wurtzite-structure ZnO with 4.17% cation-site occupancy by germanium and 4.17% charge-compensating metal-site vacancies, σ = 0, Zn44Ge2O48 SQS (one configuration), homogeneous P reversal, wurtzite → h-BN-like → inverted wurtzite / DFT-LDA (remark: not checked against measurements) / polarization switching barrier 89.9 meV per formula unit / energy of the switched state referenced to the as-built state, dopants staying on the same sites 0.0 meV per formula unit / spontaneous polarisation along c, taken as half the switched charge 87.3 μC/cm2
interstitial H in a non-crystalline In-Ga-Zn mixed oxide (In:Ga:Zn = 5:1:6 by moles of metal), 162-atom model no. 6 / r2SCAN + transition-state theory (remark: a learned potential made the glass; the activation energy is too high, to judge by measurements) / Ea from an Arrhenius fit of the defect diffusivity over 100–400 °C, charge state +1 0.86 eV / common logarithm of the pre-exponential diffusion constant D₀ in cm² s⁻¹, charge state +1, 100 to 400 °C -2.3
Ni2Al3 in P-3m1, #164, vacancy-mediated cadmium diffusion, begun from Cd on an Ni site and an Ni vacancy, lowest pair configuration with Cd relocated to an Al site / r²SCAN / Cd magnetic moment at the saddle point 0 Bohr magnetons / transition-state relaxation volume 16.1 Å3 / closest Cd-Al contact in the saddle-point configuration 2.69 Å / closest Cd-Ni contact in the saddle-point configuration 2.75 Å
tantalum nitride (TaN) in P-62m, #189, C bound to the Ta vacancy, ground-state Ta site, CN of C = 1 N, host N off-lattice / PBEsol on rescaled r2SCAN geometries (remark: not checked against measurements; the lowest interstitial has a host atom off its site, which may take a high barrier to reach; in the undisturbed crystal it would dissolve less, bind to vacancies much more strongly and perhaps move faster; includes the vacancy's move to another kind of site; a site further from the vacancy may bind it more) / binding energy of interstitial carbon to the vacancy excluding ZPE (positive for attraction) -0.38 eV / C–vacancy binding energy (relative to interstitial C, positive for attraction, with r2SCAN ZPE correction) -0.37 eV
baddeleyite (zirconia), aluminum–vacancy complex (AlZr–VO), charge 0, spin 1/2, on the O site with 3 Zr at a mean 2.09 Å, about C1 symmetry, nucleus: Zr with 7 O at 2.07 to 2.29 Å, 3.4 Å from the atom with the most spin / HSE (remark: hardly checked against measurements for such a metal; much of the isotropic part may be the PAW potential's error; the isotropic part is numerically unsure by about 3 MHz; the orbital term is left out, and may be large; the isotropic part lacks core polarization) / ⁹¹Zr isotropic hyperfine coupling constant -10.3 MHz
β-Si3N4(0001) with 6.0 OH and 6.0 NH per nm², etch step (*N)2(*NH)Si(OH) + HF(g) + NH3(g) → (*N)(*NH)SiF(OH) + *NH + NH3(g) (HF breaking the Si-N back bond (to *N), with NH3 as the proton's relay), 1.50 nm² cell / RPBE//r2SCAN+rVV10 (remark: not checked against measurements; a better way to the gas may need less; the surface is metastable, as it has a lower form) / desorption energy E_des of the volatile product 0.07 eV
CdS:Cl (wurtzite, P6₃mc) with Cl replacing 1.39% of the S atoms (2.8×10²⁰ cm⁻³), periodically arranged neutral impurities, cell dimensions from r2SCAN+rVV10 for the undoped crystal, no spin-orbit interaction / LAK on r2SCAN geometries (remark: not checked against measurements) / ΔE on doping of the lowest split VBM level -0.249 eV / VBM spectral weight (lowest split component) 9 % / energy shift upon doping of the second-lowest component of the split valence band maximum 0.001 eV / VBM spectral weight (second split component from the bottom) 89 %
the gas-phase protolysis SiCl(CH3)(OH)2 + H2O → SiCl(OH)3 + CH4 / PW6B95-D3(BJ)//ωB97X-D3(BJ) (remark: the same calculation in ωB97M-V missed its lab check on activation energies; a lower saddle may exist) / 298 K activation enthalpy for the singlet channel measured from the separated-reactant asymptote 151.4 kJ/mol
amorphous In-Ga oxide (In:Ga = 1:2), O atom (bonded to 2 In and 1 Ga; 3.52 Å from the defect) at an O vacancy with one H 4.3 Å away (charge +1; as H on metal; the missing O was bonded to 1 In and 2 Ga; the metals nearest to the vacant site are Ga at 1.9 Å, In at 2.0 Å, Ga at 2.3 Å, In at 2.9 Å and Ga at 3.5 Å) / r²SCAN (remark: such values missed their lab check; a learned potential made the glass) / nuclear quadrupole coupling constant C_Q of ¹⁷O 6.26 MHz / EFG asymmetry parameter η 0.52
substitutional antimony on an titanium site in a-Ti35Al15N50, average over sites / r²SCAN (remark: not checked against measurements; a learned potential made the glass; some hops don't start from their lowest state; only 1 site gave a value; sites were chosen for an easy hop of the host's atom) / binding energy with an adjacent titanium vacancy, positive when binding is favorable 0.31 eV / ΔEa vs Ti self-diffusion, vacancy hop (barrier difference − binding) -0.48 eV
amorphous gallium zinc oxide with an atomic Ga:Zn ratio of 1:5, Ga atom (bonded to 4 O; 3.71 Å from the defect) at an O vacancy with one H 2.3 Å away (charge -1; as H on metal; the missing O was bonded to 2 Ga and 1 Zn; the metals nearest to the vacant site are Ga at 1.6 Å, Ga at 1.8 Å, Zn at 2.5 Å, Zn at 2.9 Å and Zn at 3.3 Å) / LAK on r2SCAN geometries (remark: such values missed their lab check; a learned potential made the glass; metals trap two of the electrons, and in HSE06 such forms are almost never as stable as charge +1) / C_Q(⁷¹Ga) 12.1 MHz
amorphous oxide with a metal composition of In:Ga:Zn = 1:1:2, O atom (of a hydroxyl; neighbours Ga at 1.87 Å (which has 4 O), In at 2.16 Å (5 O); H at 1.006 Å; 1.01 Å from the defect) at interstitial H (charge +1; as a hydroxyl; nearest metals Ga at 2.5 Å, Zn at 2.6 Å, Ga at 2.7 Å, In at 2.7 Å and In at 2.8 Å) / r²SCAN (remark: such values missed their lab check; a learned potential made the glass; includes a lasting rearrangement of the glass) / nuclear quadrupole coupling constant C_Q of ¹⁷O 5.67 MHz / EFG asymmetry parameter η 0.40
fluorinated α-Al2O3(0001) with 10.2×10¹⁴ F/cm², reaction Al(acac)* + F* + Hacac(g) → Al(acac)2* + HF(g) at a top Al atom (originally bonded to 3 F and 3 O), rebuilt surface, 1.37 nm² simulation cell / RPBE//r2SCAN+rVV10 (remark: not checked against measurements; crowded by its periodic images; the surface has many rebuilt forms, and lower ones may exist) / reaction energy of the ligand uptake step 0.85 eV
non-crystalline TiSi2O6, one N2 molecule, at one cell's bottleneck, in a ring of 2 Ti, 4 Si and 6 O atoms, centred 1.89 Å from the nearest atom of the undisturbed glass, closest contact N to O 2.52 Å / rev-vdW-DF2 on r2SCAN+rVV10 geometries (remark: not checked against measurements; a learned potential made the glass) / activation energy for permeation, from the gas phase to the top of the easiest path through the glass 1.15 eV / migration energy Em (deepest site to the peak of the lowest-barrier path across the glass) 1.38 eV
gaseous SnF3(OH), name: trifluoro(hydroxo)tin / binary-encounter-Bethe (BEB) theory on G0W0 levels//ωB97X-D3(BJ) (remark: not checked against measurements) / electron-impact total ionization cross section (TICS) at 15 eV 0.0931 Å² / electron-impact total ionization cross section (TICS) at 20 eV 1.38 Å² / electron-impact total ionization cross section (TICS) at 30 eV 3.99 Å² / electron-impact total ionization cross section (TICS) at 50 eV 6.73 Å² / electron-impact total ionization cross section (TICS) at 70 eV 7.83 Å² / electron-impact total ionization cross section (TICS) at 100 eV 8.27 Å²
polar o-HfO2 with 6.25% of the cations replaced by Ba and 3.12% of the O sites left vacant as compensation, (111) thin film, -2% epitaxial strain, one Hf30Ba2O62 SQS supercell, lowest unconstrained path found for ferroelectric switching of 32 f.u. / r²SCAN (remark: not checked against measurements; the path passes a structure below both polar states) / polarization switching barrier 17.2 meV per formula unit